Computed values

C₁₈H₁₄O₂Se₂ (space group #2), ε_biax = -1.5% in the (010) plane | r2SCAN+rVV10+SOC (remark: doubtful) | CBM effective mass: 1.03 m₀